Computed values

formula; space group; method; work function [eV]
(210)-oriented Co4Fe surface; I4/m, tetragonal; DFT (r2SCAN); 4.6